Calculated properties

Within PBEsol on r2SCAN+rVV10 geometries, a Pca2_1 ZrO₂ (101) slab in vacuum (8 cation layers) (polar axis c, at -1.5% biaxial strain, bare) (remark: not checked against measurements) is found to have a total energy of the uncleaved crystal at matching strain relative to that of undeformed monoclinic bulk (space group P21/c) of 64.1 meV per cation.

TaI₅* → TaI₄* + I* on Si-terminated TaSi₂(101̄2) with 11.8 Si/nm² preadsorbed (1.53 nm² cell) was studied in RPBE//rev-vdW-DF2 (remark: an adsorbed state may be short-lived; the saddle has no imaginary mode on a rigid slab; the top lies below the separated reactants or products), where its barrier height from the adsorbed reactant to the transition state equals -0.07 eV.

Within PBEsol, amorphous Ti60Al15O25 (melt-quenched) (remark: a learned potential made the glass) is found to have a shortest Al–Al distance of 2.47 Å, a shortest d(Al–O) of 1.93 Å, a shortest d(Al–Ti) of 2.51 Å, a shortest O–O distance of 2.41 Å, a shortest d(O–Ti) of 1.90 Å and a shortest Ti–Ti distance of 2.48 Å.

Vanadium substituting for Al in wurtzite aluminum nitride (P6₃mc, no. 186) (net spin 1 μB at charge +1 and 2 μB at charge 0) was studied in DD-r2SCAN (remark: such barriers missed their lab check, and real ones can be far lower), where its classical barrier to hole trapping by the defect in charge state 0, from configuration-coordinate curves equals 0.92 eV and its Marcus barrier for hole capture in charge state 0 equals 0.81 eV.

Ba substituting for Hf adjacent to Sn substituting for Hf in monoclinic hafnium oxide (in its lowest form at each charge) was studied in r2SCAN (remark: not checked against measurements), where its relaxation volume ΔV_rel of the -2 charge state, Fermi energy at the valence band edge equals 22.4 Å3, its relaxation volume for q = -2, E_F at the CBM equals 20.7 Å3, its dE_f/dε_∥ ((001) biaxial strain, tension positive, charge state -2, E_F = E_VBM) equals -392 meV/% and its strain sensitivity of the charged-state formation energy at the VBM, q = -2, uniaxial tensile stress along [100], signed per unit tensile strain equals -208 meV/%.

Within optB88-vdW//rev-vdW-DF2, the reaction Ru(cymene)(chd)* → Ru(cyclo[CH2CHCHCHCHCH])(cymene)* + H* on Ru(10-15) precovered with 5.9 CO per nm² (1.69 nm² cell, chd: 1,3-cyclohexadiene, cymene: p-cymene) (remark: the same calculation in rev-vdW-DF2 missed its lab check on clean surfaces' barriers; the barrier may be too high, as the path starts above the reactants' lowest state; any barrier to entering the layer is left out) is found to have a transition-state level on the energy profile, with the gas-phase reactant as zero of -3.61 eV.

Within r2SCAN, amorphous Si₃N₄ with one added W atom (charge +1, mean over cells) (remark: a learned potential made the glass; a saddle is unconfirmed) is found to have a Bader atomic charge of W at the TS of the hop of 1.15 e, a net spin moment at the migration saddle point of 1.5 μB, a first-neighbor distance of W at the saddle point for migration of 1.95 Å and a saddle-point strain energy of the amorphous network during migration of 6.33 eV.

Within dielectric-dependent r2SCAN hybrid on r2SCAN geometries, substitutional Pd on the Ge site at the 30° Shockley partial dislocation in germanium (Ge) (Fd3̄m, no. 227) (Burgers vector 1/6⟨112⟩, line along ⟨110⟩, glide plane (111), core structure: glide set, with its core atoms paired along the line, one defect per 16.1 Å of line) (remark: the same calculation in r2SCAN missed its lab check in Si; an electronic state is unsure) is found to have a defect–dislocation binding energy at midgap E_F, q = -1 at the core and q = 0 in the bulk, positive for attraction of 1.10 eV.

Within r2SCAN, an O vacancy holding one H (charge -1; with two electrons trapped on metals) in a-In–Ga–Zn–O with cation ratio In:Ga:Zn = 2:1:3 (remark: not checked against measurements; a learned potential made the glass; with the core hole its sign may differ; most sites may ionize in a larger cell; some sites aren't minima in HSE06; some sites include a lasting rearrangement of the glass; most sites are probably less stable than at charge +1) is found to have a 1σ dispersion of the initial-state O 1s binding energy shift among 25 sites, averaged per site over O within 4 Å of the defect, relative to the same atoms without the defect of 0.07 eV.

Within r2SCAN molecular dynamics, one impact of a neutral 25 eV Kr atom on clean (100) surface of TiN (incident along the normal, on a line that passes 1.08 Å from N at the top and 1.12 Å from Ti 0.2 Å below the top, slab at 0 K, depths below the host's highest atom, negative above it) (remark: one trajectory, not a mean) is found to have a potential energy change at 51.3 fs of 13.11 eV, a potential energy change at 92.9 fs of 18.97 eV, a potential energy change at 157.5 fs of 9.99 eV, a potential energy change at 174.3 fs of 6.54 eV, a potential energy change at 190.5 fs of 6.85 eV and a potential energy change at 219 fs of 6.93 eV.

Within transition-state theory on r2SCAN+rVV10, the reaction Ge-S + NH3 → Ge-NH2 + H-S of one molecule with one Ge-S bond in amorphous GeS2 (at one 2.22 Å bond picked as typical, with the attacked Ge bonded to 4 S, and the leaving S to 2 Ge at an angle of 100° to the bond) (remark: not checked against measurements; a learned potential made the glass; other bonds change too; the highest of 2 saddles; no tunnelling or back reaction) is found to have a log10 per-bond rate (s⁻¹, equilibrated with 1 bar of gas, 400 °C) of -4.4 and a log10 per-bond rate (s⁻¹, equilibrated with 1 bar of gas, 900 °C) of -0.6.

F on O's site (2.0 Å into the amorphous SiO2 from the electrode's outer plane; nearest its centre are F at 0.0 Å, Si at 1.6 Å and Ti at 2.2 Å) in a stack of a-SiO₂ between two TiN(001) contacts (1.7 extra O/nm²) was studied in PBEsol on r2SCAN geometries (remark: atoms' shifts narrowly missed their lab check; one small model of the interface), where its defect-induced initial-state ΔE_B(Ti 2p) for one atom at a distance of 3.2 Å from the defect center equals -0.77 eV, its defect-induced initial-state ΔE_B(O 1s) for one atom at a distance of 3.3 Å from the defect center equals -0.42 eV, its defect-induced initial-state ΔE_B(N 1s) for one atom at a distance of 3.3 Å from the defect center equals 0.16 eV and its defect-induced initial-state ΔE_B(Si 2p) for one atom at a distance of 3.4 Å from the defect center equals -0.10 eV.

breakdown of Al(C₂H₅)₂ already adsorbed on Al/Ru-terminated RuAl(110) into Al(C₂H₅)* and C₂H₅* was studied in RPBE//rev-vdW-DF2 (remark: this method puts whole depositions too far uphill), where its energy of reaction with all species adsorbed separately equals -0.24 eV.

Within HSE06 on r2SCAN geometries, an O atom (bonded to 2 Ga and 1 Zn at 1.87 to 1.96 Å) in amorphous In-Ga-Zn oxide (In:Ga:Zn = 1:3:2) (defect-free, quenched sample 6) (remark: such values missed their lab check; a learned potential made the glass) is found to have a ¹⁷O C_Q of 4.60 MHz.

Within rev-vdW-DF2, the surface reaction CH₃CH* + O* ⟶ CH₂CH* + OH* on the Rh(100) slab (remark: this method missed its lab check; a lower path, on which other bonds change too, may exist) is found to have a transition-state energy relative to the separately adsorbed reactants of 1.11 eV.

one Nb atom filling a single Si vacancy 3.3 Å beneath the Ni/Si-terminated (010) facet of NiSi (axes b < a < c) was studied in r2SCAN+rVV10 on rescaled rev-vdW-DF2 geometries (remark: the same calculation in rev-vdW-DF2 missed its lab check on pure metals), where its formation energy of substitutional Nb on the Si site (referenced to the elemental solids) equals 1.40 eV and its seg. energy (ref. like site at depth 5.0 Å, negative favors this site) equals -0.58 eV.

Within PBEsol on r2SCAN geometries, vanadium impurity atoms dissolved in platinum dialuminide (PtAl₂) (Fm3̄m, no. 225) (rich limits set by the pure elements or spontaneous vacancies, ignoring other compounds) (remark: the same calculation in r2SCAN missed its lab check) is found to have an activation energy for Al-vacancy-mediated diffusion at equilibrium under Pt-rich conditions, referenced to the most stable site of 2.18 eV and an activation energy for Al-vacancy-mediated diffusion at equilibrium under Al-rich conditions, referenced to the most stable site of 3.48 eV.

interstitial O near the interface of amorphous Al2O3 on amorphous InGaZnO4 (6.0 Å into the amorphous InGaZnO4 from interface 2, bonded to 2 O at charge +2, bonded to 1 Ga + 3 In + 1 Zn at charge -2, Fermi level at the VBM of amorphous InGaZnO4, against O2 molecules) was studied in HSE06 (remark: one site in one model; not checked against measurements), where its E_form(q = -1) equals 3.39 eV.

the reaction N2H4* → NH2NH* + H* on Mo(321) precovered with 9.0 CO per nm² (1.11 nm² cell) was studied in harmonic transition-state theory on RPBE//rev-vdW-DF2 (remark: the layer has a lower arrangement that the search missed; counts from the reactant's rearranged layer; the search may have missed a lower arrangement of the layer; any barrier to entering the layer is left out), where its log10 γ (reaction probability per gas-phase collision with the surface, no blocking by the layer, 300 °C) equals -4.3.

Mn substituting for Sn in tetragonal rutile tin dioxide (neutral, 3 unpaired electrons, 1e20 defects/cm³, averaged over directions) was studied in HSE06 (partly with r2SCAN force constants) + T-matrix and Boltzmann transport (remark: the same calculation in r2SCAN missed its lab check; leaves out scattering by the defect's spin or reorientation), where its κ_L (300 K, defect mass perturbation only) equals 43.3 W/m-K and its lattice thermal conductivity at room temperature with defect scattering from force-constant changes only equals 43.8 W/m-K.

An O atom (bonded to 1 In, 1 Ga and 2 Zn; 2.75 Å from the defect) at an O vacancy with one H 2.1 Å away (charge -1; as H on metal; the missing O was bonded to 1 Ga and 2 Zn; the metals nearest to the vacant site are Zn at 1.4 Å, Ga at 1.6 Å, Zn at 2.8 Å, Zn at 3.4 Å and Zn at 3.6 Å) in non-crystalline InGaZnO₄ was studied in LAK on r2SCAN geometries (remark: such values missed their lab check; a learned potential made the glass; metals trap two of the electrons, and in HSE06 such forms are almost never as stable as charge +1), where its ¹⁷O C_Q equals -2.18 MHz.

Within r2SCAN + T-matrix and Boltzmann transport, interstitial Ni in zinc-blende InP (F-43m) (charge +1, 1 unpaired electron, no free-carrier scattering, 1e20 defects/cm³) (remark: this method missed its lab check on dopants that give free carriers; the defect's scattering is probably a little low; leaves out scattering by the defect's spin or reorientation) is found to have a relative decrease in lattice thermal conductivity κ_L at room temperature of 60 % and a defect contribution to the thermal resistivity at room temperature of 24 m K/kW.

Within r2SCAN, an Al vacancy near the interface of Al2O3 on Al0.25Ga0.75N(0001) (0.8 Å into the Al0.25Ga0.75N from interface 1, the Ga face, (0001), of Al0.25Ga0.75N against Al2O3, at a site bonded to 3 N + 1 O) (remark: one site in one model; includes a wider rearrangement of the stack; not converged with the cell's size; a broken-symmetry spin state; the same calculation in HSE06 missed its lab check) is found to have an effective U for charge state +1 of 0.56 eV and an effective U for charge state 0 of -1.13 eV.

Within r2SCAN molecular dynamics, one impact of a neutral 25 eV Ar atom on H-saturated Si(111) (one H per top Si) after 7.8 nm⁻² of exchange, Br replacing H (incident along the normal, aimed at a point 0.1 Å from the highest Si atom, on a line that passes 0.10 Å from Br 2.2 Å above the top and 0.10 Å from Si at the top, slab at 0 K) (remark: one trajectory, not a mean) is found to have a maximum depth d_max of Ar below the topmost host atom (negative above it) of -3.60 Å, a closest approach d_min of the incident particle to any Br atom of 1.56 Å, a maximum recoil energy of any Si target atom of 10.26 eV and a maximum recoil energy of any Br target atom of 14.38 eV.

Within rev-vdW-DF2, the reaction CH3* → CH2* + H* on Ru/Si-terminated CsCl-type RuSi(110) precovered with 8.2 CH3 per nm² (0.97 nm² cell) (remark: not checked against measurements; the surface itself rearranges; the layer rearranges into a higher form than its reference, and a lower one may exist) is found to have an energy of reaction with all species adsorbed separately of -0.13 eV.

Within DD-r2SCAN, Cd substituting for Ga in β-gallium oxide (C2/m, no. 12) (on the Ga site with 6 O neighbours at a mean 2.00 Å, net spin 2 μB at charge +1 and 1 μB at charge 0) (remark: the host also self-traps holes; such values missed their lab check) is found to have a photon energy of vertical emission on hole capture at charge 0, if radiative of 0.38 eV and an E_opt (vertical), hole photoionization to the valence band from charge +1 of 2.59 eV.

Within r2SCAN on HSE06 geometries, Ge at a substitutional site adjacent to S at a substitutional site in carbon (C) (Fd3̄m, no. 227) (charge -1, spin 1/2, about Cs symmetry, nucleus: C with 3 C at 1.50 Å and 1 S at 1.97 Å, with the most spin) is found to have a Voronoi atomic spin population ρ of 0.316 electrons.

The reaction SiH2Cl* + H* → SiH2* + HCl(g) (elimination from an adsorbed fragment; the group's Cl leaves with the other site's H, and its Si atom bonds to that site) at the two atoms of one dimer (Si-SiH2Cl and Si-H) on otherwise H-terminated 3C-SiC(001)-(2×1) surface (1.52 nm² cell) was studied in RPBE//r2SCAN+rVV10 (remark: not checked against measurements; a higher saddle may lie on the way; other bonds change too), where its activation energy equals 2.62 eV and its reverse barrier from the adsorbed products equals 0.36 eV.

Within r2SCAN + harmonic transition-state theory, O vacancy in the vicinity of the a-SiO₂/a-Al₂O₃ interface (2.6 Å into the amorphous Al2O3 from interface 1, total charge 0, reaction: the O vacancy + H2 → 2 H on its cations) (remark: one path at one site in one model; only H's modes are counted, with one too many at the saddle; no tunnelling; not checked against measurements) is found to have a forward H/D kinetic isotope effect at 125 °C of 1.9, a forward H/D kinetic isotope effect at 400 °C of 1.5, a reverse-rate isotope ratio, H over D, at T = 125 °C of 1.1 and a reverse-rate isotope ratio, H over D, at T = 400 °C of 1.1.

Within CCSD(T)//ωB97X-D3(BJ), the gas-phase dissociative electron attachment e⁻ + AlCl2(NHtBu) → AlCl2 + NHtBu⁻ (remark: not checked against measurements) is found to have a thermochemical threshold at 0 K of 3.54 eV.

Within r2SCAN+rVV10, Si(OEt)4 adsorbed on bare β-Si3N4(0001) (coverage 0.67 per nm², intact) (remark: not checked against measurements; partly dissociated, with a bond stretched by over 18%; the surface is metastable, as it has a lower form) is found to have an adsorption energy, defined as E(adsorbate/surface) − E(surface) − E(free adsorbate) of -5.48 eV.

An In atom (bonded to 5 O; to 4 O without the defect; 3.83 Å from the defect) at interstitial H (charge -1; as H on metal; nearest metals Ga at 1.5 Å, In at 2.5 Å, Ga at 2.8 Å, Ga at 2.9 Å and Ga at 3.2 Å) in amorphous In-Ga oxide (In:Ga = 1:5) was studied in HSE06 on r2SCAN geometries (remark: such values missed their lab check, which had only other elements; a learned potential made the glass; usually not the lowest form at this charge), where its ¹¹⁵In C_Q equals -197 MHz.